DFT results

Within revPBE, monoclinic Ge5HfN8 (#6) is found to have an electron effective mass of 0.24 m_e.